- monoclinic CdHg₃Mg₄S₂Se₆ (space group Cm), -1% uniaxial deformation along [010]: r2SCAN-L theoretical Eg (direct) 0.567 eV
- InGa4Al2As7 (space group R3m): DFT-HSE06 (remark: doubtful: it includes the strain energy of another functional's geometry) formation enthalpy -0.49 eV/atom
- CaIn2I4 (space group C2/m): DFT (LDA) (remark: without LO-TO splitting) highest optical phonon frequency at Γ 192 1/cm
- tetragonal gallium(III) sulfide (space group I4₁md), uniaxial [001] strain of +2%, laterally clamped: PET-OMat-S+D3(BJ) (machine-learned potential) strain energy per atom 1.415 meV/atom, σ (uniaxial, tension positive) 0.950 GPa